* GaN(10-10) slab, initially bare, with H surface coverage of 18.3 atoms per square nanometre, lateral cell area of 0.99 nm²: r²SCAN+rVV10 (remark: a rebuilt layer, which a real surface needn't reach; from a provisional projection) pre-modification mean ICOHP of the back bonds to N that survive, at surface Ga that becomes bonded to 1 added H -6.69 eV, mean ICOHP of the intact Ga–N back bonds after modification, for surface Ga bonded to 1 added H -5.32 eV